Calculated properties

YRh2In (space group Fm-3m), (331) surface; r²SCAN; E_surf: 1.53 J/m^2
GeNb9O9Cl20F (space group Cm, #8); r2SCAN+D4; shear modulus: 19 GPa; Young's modulus: 46 GPa